| compound | space group | case | theory | result | experimental value |
|---|---|---|---|---|---|
| TaNbCN | P3m1 | - | PET-OMat-S (machine-learned potential) | V/N 13.9 Å³/atom | - |
| scheelite-type KTcO4 | I4_1/a | external pressure of 9 GPa | GGA-PBE | lattice parameter a 5.362 Å; c lattice constant 11.98 Å; mass density 3.877 g/cm³; ⟨d_NN⟩ 1.864 Å; d_min(K–first shell) 2.595 Å; distance from potassium to the furthest atom in its first coordination sphere 2.636 Å | KTcO4 (scheelite, I41/a) at ambient pressure: a = 5.654 Å (X-ray diffraction) |
| NiCo3Si8 | Cmmm | - | GGA-PBE | ΔH_f -0.44 eV per atom | - |
| ordered Cd0.5Hg0.5S0.5Se0.5 | R3m | -1% (0001) biaxial strain | SCAN | strain energy 1.222 meV per atom; mean in-plane normal stress in the tension-positive convention -0.954 GPa | - |